Compound & Case & Method & Remark & Core-level O 1s binding-energy shift (relative to O bonded to V in gaseous VO(OiPr)3) [eV] & Initial-state part of the O 1s shift (relative to O bonded to V in gaseous VO(OiPr)3) [eV] & Final-state (screening) part of the O 1s shift (relative to O bonded to V in gaseous VO(OiPr)3) [eV] \\
\hline
(101)-oriented α-cristobalite SiO$_2$ with a single-silanol surface concentration of 4.9 × 10¹⁴ cm⁻² & O atom (in C9H22O4V; bonded to H and V; accepting 2 H bonds from O, donating an H bond to O) of the adsorbed product of the step O-H* + VO(OiPr)3 → O-V(OH)(OiPr)3*, coverage 0.61 per nm² & r²SCAN ΔSCF on r²SCAN+rVV10 geometries & not checked against measurements; the product may have lower forms & 0.68 & 0.75 & -0.07 \\